r2SCAN gives monoclinic gallium tantalum oxide (GaTaO4) in #12 a bulk modulus B of 198 GPa.
r2SCAN predicts that rhombohedral calcium bismuth oxide (CaBiO3) in #146 has a bulk modulus B of 104 GPa.
r2SCAN gives cubic Sc-Rh compound ScRh3 in #221 a bulk modulus B of 205 GPa.
r2SCAN gives rhombohedral Mg3TeO6 in #148 a bulk modulus B of 137 GPa.
r2SCAN+rVV10 predicts that monoclinic LaAsP in #14 has a bulk modulus B of 72 GPa.
r2SCAN gives hexagonal Ca-Pd-Al compound CaPd2Al in #194 a bulk modulus B of 65 GPa.
r2SCAN gives monoclinic Ga2Si2O7 in #14 a bulk modulus B of 130 GPa.
r2SCAN predicts that orthorhombic Ca-Ag-Ga compound Ca3Ag2Ga9 in #71 has a bulk modulus B of 66 GPa.